{"compound": "Mo(C6H6)2/NH3 thermal ALD process for Mo on Mo(110)", "system": "doses: 10 Pa for 2 s then 100 Pa for 10 s, with 5 s purges", "method": "a mean-field microkinetic model on RPBE//rev-vdW-DF2 (worse than guessing on published processes)", "remark": "this model missed its lab check; the model has no sink for the precursor's carbon, so any that stays limits growth; unlimited, CVD-like growth from an endless supply of gas", "net growth per cycle of molybdenum at a deposition temperature of 100 °C [atoms/nm²]": 6.7}
{"compound": "thermal ALD of MoSi2 on Si-terminated tetragonal MoSi2(112) from MoF5, then Si2Cl6, then H2", "system": "doses: 10 Pa for 2 s then 100 Pa for 10 s then 100 Pa for 10 s, with 5 s purges", "method": "a mean-field microkinetic model on rev-vdW-DF2 (worse than guessing on published processes)", "remark": "this model missed its lab check; growth from the precursor alone may be false; saturation is unsure, as dense layers rebuild the surface; by-products leave only because the model's crowding weakens their binding; unlimited, CVD-like growth from an endless supply of gas, off the film's composition; the outcome rests on a by-product's vapour pressure, which is very unsure", "net growth per cycle of molybdenum at a deposition temperature of 100 °C [atoms/nm²]": 2100, "net growth per cycle of silicon at a deposition temperature of 100 °C [atoms/nm²]": 0.00}